First-principles data

Calculations on BaCdP2O7 (P-1) with r²SCAN yield a specific heat cv at 298 K of 0.441 J/g·K.
With r²SCAN, we obtain for Be2(BO3)F (No. 167) a specific heat cv at 298 K of 0.968 J/g·K.
With r2SCAN+rVV10, we obtain for Ba3OSe2 (No. 15) a specific heat cv at 298 K of 0.244 J/g·K.
With r2SCAN+rVV10, we obtain for Sn2WO5 (No. 14) a specific heat cv at 298 K of 0.314 J/g·K.
With r2SCAN+rVV10, we obtain for K4CdP2 (No. 166) a specific heat cv at 298 K of 0.507 J/g·K.
Calculations on ZnC2O4 (P21/c) with r²SCAN yield a specific heat cv at 298 K of 0.679 J/g·K.
Calculations on ordered Ba0.5Sr0.5Ga2O4 (No. 44) with r²SCAN yield a specific heat cv at 298 K of 0.428 J/g·K.
With r²SCAN, we obtain for Ag5AuF8 (No. 82) a specific heat cv at 298 K of 0.362 J/g·K.
With r²SCAN, we obtain for Cu2CdSiS4 (No. 121) a specific heat cv at 298 K of 0.445 J/g·K.
With r²SCAN, we obtain for lithium hexafluoroniobate (No. 148) a specific heat cv at 298 K of 0.758 J/g·K.
With r2SCAN+rVV10, we obtain for Ba2HgS3 (Pnma) a specific heat cv at 298 K of 0.250 J/g·K.
With r²SCAN, we obtain for Dy3CuSnSe7 (No. 173) a specific heat cv at 298 K of 0.235 J/g·K.